DFT results

## GdRhGa (P-62m)
PBEsol results
formation energy from the elements: -0.9 eV per atom